intermetallic RhPdGa (space group I4mm, tetragonal) / DFT-r2SCAN / EFG Vzz (Rh) 0.47 ×10²¹ V/m² / quadrupole asymmetry parameter for rhodium 0.00 / EFG Vzz (Pd) -0.86 ×10²¹ V/m² / quadrupole asymmetry parameter for palladium 0.00 / magnitude of the Pd quadrupole coupling constant 13.7 MHz / highest Pd NQR frequency 4.12 MHz
intermetallic YAuIn (space group P63/mmc, hexagonal) / DFT-r2SCAN / EFG Vzz (Y) 0.26 ×10²¹ V/m² / quadrupole asymmetry parameter for yttrium 0.00 / EFG Vzz (In) 3.13 ×10²¹ V/m² / quadrupole asymmetry parameter for indium 0.00 / magnitude of the In quadrupole coupling constant 58.4 MHz / highest In NQR frequency 9.73 MHz